Calculated properties

Within HSE06, triclinic TlSeS2 (space group P1) is found to have a calculated min. direct gap of 1.82 eV. Within HSE06, orthorhombic Ba3GaO5 (space group Pnma) is found to have a calculated E_gap of 0.0 eV. orthorhombic CdAlSbTe (space group Pmn21) (gap: own, wavelength: 589, thickness: 500) was studied in r2SCAN with independent particles and HSEsol's gap, where its spread of the absorption onset energy E_onset between polarisations equals 0.11 eV, its linear absorption coefficient at a wavelength of 589 nm equals 2.17 per μm, its theoretical maximum solar cell efficiency for a film 500 nm thick equals 22.1 % and its ε_∞ (IPA) equals 8.67. GdRuPO (space group P4/nmm) was studied in r²SCAN, where its site magnetic moment (max.) equals 6.85 μB, its volume magnetization μ_0M equals 0.00 T, its magnitude of the spin polarization at the Fermi level equals 0.00 % and its min(E_non-FM) − E_FM equals -6 meV per magnetic atom. Ag2Al2TeS3 (space group C2) was studied in r²SCAN, where its compression modulus equals 60 GPa. Within r²SCAN, tetragonal SrPd2Si2 (space group I4/mmm) is found to have a mass density of 6.37 g cm⁻³, an energy above the lowest-energy combination of other phases of -14 meV atom⁻¹ and a density of states at the Fermi level of 0.54 per eV per atom. monoclinic potassium hexachlorotantalate(V) (space group C2/c) was studied in r2SCAN+rVV10, where its compression modulus equals 17 GPa. a tetragonal Cs4TeO5(121) slab (space group I4) was studied in r²SCAN, where its surface energy γ equals 0.3 J m-2. Within r2SCAN with the gap of G0W0@r2SCAN, with independent particles, alpha-quartz GeO2 (space group P3121) (gap: G0W0) is found to have a largest principal value of the long-wavelength refractive index n_∞ of 1.64 and a single-oscillator energy E_0 of 13.1 eV. monoclinic Hf3SnO8 (space group P2) was studied in PBE0, where its calculated min. direct gap equals 6.41 eV, its mass density equals 8.90 g cm⁻³ and its energy above the lowest-energy combination of other phases equals 31 meV atom⁻¹. Within AMSET (on r2SCAN's bands), hexagonal yttrium indium oxide (space group P63cm) is found to have a μ_p in the photodiode of 8.1 cm²/Vs. Ti2MnBe (space group Fm-3m) was studied in r²SCAN, where its ρ_ph(300 K) along the most conductive axis equals 27.56 uOhm cm. Within r²SCAN, the (100) surface of La2W2O9 (space group P-1) is found to have a VBM depth below vacuum of 7.4 eV. a monoclinic ordered Sr0.5Ca0.5O2(100) slab (space group C2/m) was studied in r²SCAN, where its surface energy γ equals 0.3 J m-2. Within r²SCAN, a tetragonal distrontium iridium tetroxide(100) slab (space group I4/mmm) is found to have an electron work function of 3.8 eV. Within an optimally tuned hybrid (PBE-based), orthorhombic CuScSnS3 (space group Cmc21) is found to have a tuned short-range Fock exchange fraction α of 26.9 % and a spread of the Wannier function used for tuning of 2.31 Å².